DFT results

| formula | system | functional | remark | spin-resolved specific resistance (spin up) [fΩ m²] | spin-down areal resistance [fΩ m²] |
|---|---|---|---|---|---|
| manganese at a Σ3 (112)[11̄0] symmetrical tilt grain boundary in face-centered cubic iridium | substitutional at Ir site, 5.52 solute atoms/nm² | r2SCAN + Landauer transport | this method missed its lab check on pure metals' clean boundaries; what a magnetic solute adds depends strongly on the functional; may not be converged | 1.42 | 2.12 |
| (213̄1) boundary between twin-related grains of close-packed hexagonal Ti | - | LDA + Landauer transport | the same calculation in r2SCAN missed its lab check; may depend on the cell's size; its magnetic state is unsure | 5.35 | 5.35 |